Calculated properties

C24H16HgMn2N4S6Sb2 (P-1) | r2SCAN+rVV10 | mean electron effective mass 5.80 m_e